First-principles data

According to PBEsol, Na$_{6}$Si$_{2}$O$_{7}$ (hexasodium disilicate) (P2/c) has a volume of 13 Å³/atom.

At the MACE-MPA-0 (machine-learned potential) level, Ti$_{2}$Ir$_{3}$Ru$_{3}$ (P-3m1) shows a volume of 14 Å³/atom.

At the rigid-ion Morse (force field) level, Mg$_{2}$ZrSnO$_{6}$ (R3) shows a volume of 11 Å³/atom.

According to r2SCAN, KNaZn$_{3}$O$_{4}$ (Cm) (+1.5% biaxial strain parallel to (001)) has a volume of 14 Å³/atom.

At the PET-OMAD-S (machine-learned potential) level, Ga3NAs2 (I-4m2) shows a volume of 18 Å³/atom.

According to PET-OMAD-S+D3(BJ) (machine-learned potential), BiAs$_{7}$S$_{12}$ (Pm) (+1.6% biaxial strain parallel to (010)) has a volume of 20 Å³/atom.

According to SevenNet-l3i5 (machine-learned potential), HfZr$_{2}$Ni$_{4}$As$_{4}$ (Pm) has a volume of 16 Å³/atom.

At the r2SCAN level, Hg$_{2}$SSe (R3m) (ordered R3m structure with 25% unlike-atom pairs) shows a volume of 28 Å³/atom.